With r2SCAN+rVV10, we obtain for the reaction WF6 → WF5* + F* (dissociative adsorption) on W(110)-(2×1)-O surface (0.5 ML, threefold hollow sites) (periodic surface cell, 1.13 nm²) (remark: a structure isn't fully relaxed; the saddle covers only part of the step; the saddle may be that of another motion) a Bader atomic charge Q(F) of the reacting atom in the transition-state structure of -0.72 e. With r2SCAN+rVV10, we obtain for the ligand transfer F* + CH3OH → OCH3* + HF, which hands OCH3 to a top Ga atom (originally bonded to 3 F and 2 O) on fluorinated β-Ga2O3(010) with 11.6×10¹⁴ F/cm² (1.37 nm^2 surface supercell) (remark: the surface is metastable, as it has a lower form) a q_TS(F) of the reacting atom (Bader) of -0.72 e, a q_TS(H) of the reacting atom (Bader) of 0.75 e and a q_TS(O) of the reacting atom (Bader) of -1.19 e. Calculations on the ligand transfer F* + HfCl4 → Cl* + HfFCl3, which hands Cl to a top Zn atom (originally bonded to 4 F and 1 O) on fluorinated ZnO(10-10) in the wurtzite structure, 11.9×10¹⁴ F/cm² (1.34 nm^2 surface supercell) with r2SCAN+rVV10 (remark: the saddle may be that of another motion; the surface is metastable, as it has a lower form) yield a q_TS(F) of the reacting atom (Bader) of -0.79 e, a q_TS(Hf) of the reacting atom (Bader) of 2.55 e and a q_TS(Cl) of the reacting atom (Bader) of -0.61 e.